Simulation summary

B2GP-PLYP-D3(BJ)//ωB97X-D3(BJ) gives the gas-phase ion-pair formation e⁻ + NbCl5 → NbCl4⁺ + Cl⁻ + e⁻ (remark: not checked against measurements) a thermochemical threshold energy at 0 K of 7.12 eV.